Simulation summary

compound  symmetry  system  functional  result
monoclinic Cd$_6$Se$_3$Te$_4$Zn  #8  substitutional antimony on the tellurium site (site 3 of 4), 12.5% Sb  DFT-r2SCAN  unit cell dimension a 14.81 Å; b-axis lattice constant 4.404 Å; c lattice constant 13.52 Å; ⟨d$_{NN}$⟩ (dopant site, 4-fold coordination) 2.728 Å; per-atom volume change ΔV/V$_0$ -0.269 %
monoclinic Ga$_2$Na$_2$SSe$_3$  #5  -  DFT-PBEsol  unit cell dimension a 11.23 Å; b-axis lattice constant 6.610 Å; c lattice constant 6.535 Å
Rb2TiBr4I2  C2/m  -  DFT-HSE06  unit cell dimension a 13.58 Å; b-axis lattice constant 7.712 Å; c lattice constant 7.761 Å; ρ 3.918 g/cm3; mean nearest-neighbour (NN) spacing 2.832 Å; angle β between the conventional lattice vectors a and c 124.3 °
tetragonal CuGa$_3$Pd$_4$Sr$_2$  #115  substitutional zinc on the palladium site (site 1 of 3), 25% Zn  DFT-r2SCAN  unit cell dimension a 4.395 Å; c lattice constant 10.22 Å; ⟨d$_{NN}$⟩ (dopant site, 4-fold coordination) 2.550 Å; per-atom volume change ΔV/V$_0$ 0.977 %